DFT results

Compound & Space group & System & Method & Result \\
\hline
TaRh3(0001) surface & No. 194 & thickness t = 11.0 Å & r2SCAN+SOC & density of states within about 0.2 eV of the Fermi energy 1.128 states/eV per atom \\
BaZnAl3 & No. 119 & - & DFT-HSE06 & density of states within about 0.2 eV of the Fermi energy 0.298 states/eV per atom \\
Ba6Mg2In(1 0 0) surface & No. 69 & thickness t = 9.1 Å & DFT-PBEsol & density of states within about 0.2 eV of the Fermi energy 1.080 states/eV per atom \\
Hf6AuAs2 & P-62m & (10-10) surface, 12.8 Å film & DFT-HSE06 & density of states within about 0.2 eV of the Fermi energy 0.654 states/eV per atom \\
LaV6Sn6 & P6/mmm & (10-11) surface, 8.4 Å film & DFT-r2SCAN & density of states within about 0.2 eV of the Fermi energy 0.678 states/eV per atom \\
ScCoGe(10-10) surface & No. 189 & thickness t = 5.5 Å & DFT-HSE06 & density of states within about 0.2 eV of the Fermi energy 0.244 states/eV per atom; spin polarization around the Fermi energy -28.87 %; largest atomic spin magnetic moment 2.062 μ_B \\
WRh2Co(0 1 0) surface & No. 40 & thickness t = 9.2 Å & DFT-r2SCAN & density of states within about 0.2 eV of the Fermi energy 0.796 states/eV per atom; spin polarization around the Fermi energy -26.44 % \\
HfCoSi(1 0 0) surface & No. 129 & thickness t = 9.2 Å & DFT (LDA) & density of states within about 0.2 eV of the Fermi energy 0.703 states/eV per atom \\